Calculated properties

## BaLu2Se3 (space group P-3m1, #164)
r2SCAN meta-GGA results
volume: 25.8 Å³ per atom

## ScHfTi4 (space group P-6, #174)
AM05 results
remark: doubtful: it includes the strain energy of another functional's geometry
energy of mixing from ScTi5 and ScHf5 in the P-62m structure: 20.55 meV/atom